With HSE, we obtain for UNiPt<sub>4</sub> (space group No. 216) a calculated band gap of 0.00 eV.
With HSE, we obtain for the (10-10) surface of In3Sb2 (space group P-3m1) (17.0 Å film) a calculated band gap of 0.00 eV.
With GGA-PBEsol, we obtain for Zn<sub>2</sub>SnSiN<sub>4</sub> (space group No. 31) a calculated band gap of 1.19 eV.
Calculations on the (110) SrCaSn surface (space group No. 216) (16.3 Å thick layer) with HSE yield a calculated band gap of 0.80 eV.
With HSE, we obtain for the (11-20) BaIrGaO<sub>6</sub> surface (space group No. 149) (5.2 Å thick layer) a calculated band gap of 2.06 eV.
Calculations on the (11-20) surface of Sb4Te3 (space group R-3m) (10.8 Å film) with HSE yield a calculated band gap of 0.00 eV.
With r2SCAN+SOC, we obtain for the (110) surface of AuCu2Zn (space group Pmmm) (17.4 Å film) a calculated band gap of 0.00 eV.
With HSE, we obtain for the (11-20) CaTiSb<sub>2</sub> surface (space group No. 160) (4.0 Å thick layer) a calculated band gap of 1.15 eV.
Calculations on K2NiF4-type Ca<sub>2</sub>SiO<sub>4</sub> with HISS yield a calculated band gap of 7.07 eV.
With GGA-PBEsol, we obtain for K₂Cd₂STeSe (space group Cm) a calculated band gap of 1.29 eV.
Calculations on Zr<sub>3</sub>ZnN (space group No. 63) with HSEsol yield a calculated band gap of 0.00 eV.
With TASK, we obtain for a (110)-cut slab of SrZrPt<sub>2</sub> (slab thickness of about 10 Å, surface indexed in the ordered cell) a calculated band gap of 0.00 eV.
Calculations on the (11-20) PbMn<sub>2</sub>Cl<sub>6</sub> surface (space group No. 162) (6.4 Å thick layer) with HISS yield a calculated band gap of 4.96 eV.
With TM, we obtain for SrHfPd<sub>2</sub> (space group No. 123) a calculated band gap of 0.00 eV.
With HSE, we obtain for the (11-20) Ni<sub>7</sub>Cu<sub>2</sub> surface (space group No. 162) (8.5 Å thick layer) a calculated band gap of 0.00 eV.
With HSE, we obtain for AlSiCN (space group P3m1) a calculated band gap of 4.44 eV.